MACE-MPA-0 (machine-learned potential) run on HfGeN2O (I4mm) finished: volume = 15.5 Å³/atom
optB88-vdW run on W2RuIr (I4/mmm) finished: volume = 15.1 Å³/atom